[SevenNet-l3i5 (machine-learned potential)] Y3Sc5N8 (space group Cm, no. 8), neutral N vacancy defect (site 5 of 8), 32-site supercell, all Δμ = 0 relative to the elemental phases: ΔE_f = 3.3 eV